Calculated properties

Task: estimate the scalar-relativistic r²SCAN result for an isolated Al⁰–Ni⁰ atom pair (lowest-energy spin-unrestricted solution found).
Answer: ⟨S²⟩(R = 1.8 Å) 0.76 and ⟨S²⟩(R = 2 Å) 0.77